We ran r²SCAN on the (001) rock-salt ScS surface (7.7-Å-thick slab) and found that its workfunction is 2.72 eV. We ran LDA on the (111) surface of Mo (Im-3m) (10.0 Å film) and found that its workfunction is 3.72 eV. Experiment gives the (111) surface of Mo (Im-3m) a work function of 4.55 eV (bcc, single crystal, (111) face). We ran AM05 on the (110) TaMo2 surface (Fmmm, #69) (3.9-Å-thick slab) and found that its workfunction is 3.69 eV. When a neutral antimony vacancy (3-fold site) in a sheet of Sb2Se3 (30-site supercell) is calculated with LDA (remark: doubtful), the workfunction is 5.53 eV.